An O atom (of a hydroxyl; neighbours Ga at 1.87 Å (which has 5 O), In at 2.09 Å (6 O); H at 0.995 Å; 1.0 Å from the defect) at an O vacancy holding two H (charge +2; as one H on metal and a hydroxyl; the missing O was bonded to 2 In, 1 Ga and 1 Zn; nearest metals In at 2.0 Å, Zn at 2.1 Å, Ga at 2.3 Å, In at 2.8 Å and Zn at 3.2 Å) in InGaZnO4 with an amorphous structure was studied in LAK on r²SCAN geometries (remark: such values missed their lab check; a learned potential made the glass), where its ¹⁷O QCC (C_Q) equals 5.91 MHz and its EFG tensor asymmetry equals 0.76.

A La atom occupying a Si lattice site (LaSi) in β-trisilicon tetranitride (q = -1, La relaxed into a vacancy–La_i-like complex, phonon–electron scattering omitted, n_def = 1 × 10^20 cm^-3, directional avg.) was studied in PBEsol (partly with r²SCAN force constants) + T-matrix and Boltzmann transport (remark: the same calculation in r2SCAN missed its lab check on dopants that give free carriers; the defect's scattering is probably a little low; this method makes the pure crystal's conductivity far too high; a defect's relative effect may be much too large), where its suppression of the phonon thermal conductivity at 300 K equals 71 %.